Formula  Symmetry  Method  Average volume per atom [Å3/atom]
CdGa5Te6  Cm  r2SCAN  31.9
Na2ZnS2  Ibam  r2SCAN+rVV10  20.4
Li2HfI6  R-3  r2SCAN+rVV10  34.0
PtAl  Cmcm  PBE  15.1